Simulation summary

At the HSE level, the oxygen vacancy complexed with a silicon dopant on a hafnium site in o-HfO2 [#29] (charge +1, spin 1/2, on the O site with 4 Hf at a mean 2.18 Å, about C1 symmetry, nucleus: Hf with 7 O at 2.06 to 2.24 Å, 3.77 Å from the atom with the most spin) (remark: hardly checked against measurements for such a metal; the electron may be partly the host's own; the orbital term is left out, and may be large; the isotropic part lacks core polarization) shows an isotropic ¹⁷⁷Hf hyperfine coupling a of 12.8 MHz and an axial ¹⁷⁷Hf hyperfine coupling b (A∥ = a + 2b) of 0.52 MHz.